First-principles data

Crystal, Symmetry, Case, Theory, Theoretical VBM–CBM gap [eV], experiment
HfSSe, C2/m, -, GW (G0W0@PBE), 1.10, -
LiNa5F6, P-3m1, -, DFT-r2SCAN, 7.04, -
Ge3S2Te, P-3m1, -, HSE03, 0.40, -
TiSnSr2O6, P4/mmm, -, DFT-HSE06, 3.36, -
AgKBr2, P-3m1, -, HSE06@PBE, 3.58, -
Ga2Al3, Immm, -, DFT-r2SCAN, 0.00, -
h-boron nitride, P6_3/mmc, "(0001) biaxial strain, ε∥ = +1%, ε⊥ = 0", HSE06@PBE, 4.68, "unstrained BN (hexagonal, P63/mmc): band gap 5.9 eV (direct)"
germanium carbide, P6_3/mmc, -, HSE06@PBE, 0.96, -
Al2In4P3Sb3, Cm, -, HSE06+D4, 0.81, -
sphalerite-type cadmium(II) telluride, -, -1% (001) biaxial strain, PBE0, 2.06, unstrained CdTe (F-43m): band gap 1.56 eV (0 K)
cubic ZrO2, Fm-3m, -, DFT-PBE, 3.38, "band gap 5.8 eV (cubic fluorite, indirect)"
BiAuPF, P3m1, -, optB88-vdW, 0.00, -
ScFeBi2O6, P4/mmm, -, PBEsol+U, 0.00, -
Mo3W2TaN6, P3m1, +1.5% (11-20) biaxial strain, WC, 0.00, -
FeVC, P3m1, uniaxial strain ε = +1.6% along [0001], PW91, 0.00, -
Al2GaPd2Pt, Cmmm, -, DFT-PBE, 0.00, -